Pb5Sn2S4Se3 (Imm2) by r2SCAN -> enthalpy of formation -0.60 eV/atom
PtPd3Ni2Si3 (Amm2) by PBEsol -> enthalpy of formation -0.72 eV/atom
HfZr2N3 (P-3m1) by PBEsol -> enthalpy of formation -1.98 eV/atom
wurtzite ZnS by PET-OMAD-S+D3(BJ) (machine-learned potential) -> enthalpy of formation -0.87 eV/atom [measured: ZnS (phase not stated): formation enthalpy = -206 kJ/mol (298 K)]
Ba2TiSnO6 (P4mm) by r2SCAN (remark: doubtful: it includes the strain energy of another functional's geometry) -> enthalpy of formation -2.94 eV/atom
Ti3NiSi4 (Pm) by PET-OMat-S (machine-learned potential) -> enthalpy of formation -0.54 eV/atom
GaAlNP (P3m1) by SevenNet-0 (machine-learned potential) -> enthalpy of formation -0.37 eV/atom
Pd3Sb4 (C2/m) by SevenNet-0 (machine-learned potential) -> enthalpy of formation -0.39 eV/atom
CrVO4-type InPO4 by PBEsol -> enthalpy of formation -2.12 eV/atom
SrCaPt6O8 (Pm-3) by MACE-MPA-0 (machine-learned potential) -> enthalpy of formation -1.18 eV/atom
cubic AlSb by PET-MAD-S 1.6 (machine-learned potential) -> enthalpy of formation -0.26 eV/atom [measured: formation enthalpy = -50.4 kJ/mol, or -0.261 eV/atom (zincblende, 298.15 K)]
β-Bi2Pd by r2SCAN (remark: doubtful: it includes the strain energy of another functional's geometry) -> enthalpy of formation -0.15 eV/atom